When Ga₄OSe₄ (Amm2) is calculated with DFT-r2SCAN, the ρ_calc is 4.67 g/cm³, the energy relative to competing phases is 55 meV/atom and the E_coh is 3.60 eV/atom. We ran DFT-r2SCAN on VMn₂Co₃Ge₃ (Amm2) and found that its ρ_calc is 7.82 g/cm³, its energy relative to competing phases is 34 meV/atom, its E_coh is 4.36 eV/atom and its density of states at the Fermi level is 0.26 per eV per atom. We ran DFT-r2SCAN on CaNi2O4 (P2/c) and found that its ρ_calc is 4.70 g/cm³, its energy relative to competing phases is 55 meV/atom and its E_coh is 4.92 eV/atom. When Pd₂BeSi (P2₁) is calculated with DFT-r2SCAN, the ρ_calc is 8.21 g/cm³, the energy relative to competing phases is 13 meV/atom, the E_coh is 4.71 eV/atom and the density of states at the Fermi level is 0.21 per eV per atom. When ZrWO4 (C2/m) is calculated with r²SCAN+U, the ρ_calc is 7.62 g/cm³. When KGeTaO₅ (C2/c) is calculated with DFT-r2SCAN, the ρ_calc is 5.64 g/cm³, the energy relative to competing phases is 21 meV/atom and the E_coh is 5.86 eV/atom. When Cd₃SiP₂S₂ (P-4m2) is calculated with DFT-r2SCAN, the ρ_calc is 4.40 g/cm³, the energy relative to competing phases is 81 meV/atom and the E_coh is 3.04 eV/atom. When Fe₂Pd₃ (Cmcm) is calculated with DFT-r2SCAN, the ρ_calc is 10.10 g/cm³, the energy relative to competing phases is 33 meV/atom, the E_coh is 4.44 eV/atom and the density of states at the Fermi level is 0.52 per eV per atom.